DFT results

An O atom (bonded to 3 In and 1 Ga at 2.08 to 2.25 Å) in a-InGaO (In:Ga = 1:1) (quenched structure 6, no defects) was studied in LAK on r²SCAN geometries (remark: such values missed their lab check; a learned potential made the glass; the sign means little, as η is near 1), where its NQCC C_Q for ¹⁷O equals -1.50 MHz.
Within r²SCAN with semicore states, an O atom (bonded to 3 Ga and 1 Zn at 1.83 to 2.20 Å) in a-GaZnO (Ga:Zn = 1:1) (quenched structure 6, no defects) (remark: such values missed their lab check; a learned potential made the glass) is found to have a NQCC C_Q for ¹⁷O of -3.12 MHz.
An O atom (bonded to 2 Ga and 1 Zn at 1.86 to 1.99 Å) in In-Ga-Zn oxide (amorphous, 3:2:1 metal atomic ratio) (quenched structure 8, no defects) was studied in LAK on r²SCAN geometries (remark: such values missed their lab check; a learned potential made the glass), where its NQCC C_Q for ¹⁷O equals 5.24 MHz.
An O atom (bonded to 1 Ga and 4 Zn at 1.85 to 2.41 Å) in In-Ga-Zn oxide (amorphous, 2:1:3 metal atomic ratio) (quenched structure 4, no defects) was studied in LAK on r²SCAN geometries (remark: such values missed their lab check; a learned potential made the glass), where its NQCC C_Q for ¹⁷O equals -1.50 MHz.